{"formula": "TaTi3Ge2Si6", "sg": "C222", "case": "neutral Si vacancy (14-fold site), 24-atom cell, from the pure elements", "xc": "DFT (PBEsol)", "E_form [eV]": 2.69}
{"formula": "FeAl2 intermetallic", "sg": "Fd-3m", "case": "neutral Al antisite on the Fe site, 24-atom cell, Al-rich", "xc": "DFT-LDA", "remark": "doubtful: it includes the strain energy of another functional's geometry", "E_form [eV]": 0.00}
{"formula": "lanthanum cobalt nickel nitride (La2CoNiN)", "sg": "P4/mmm", "case": "neutral Ni vacancy, 30-atom cell, from the pure elements", "xc": "N12", "E_form [eV]": 0.39}
{"formula": "zirconium molybdenum nitride (ZrMoN2)", "sg": "R-3", "case": "neutral Mo antisite on the Zr site (site 2 of 2), 48-atom cell, from the pure elements", "xc": "DFT (PBEsol)", "E_form [eV]": 1.97}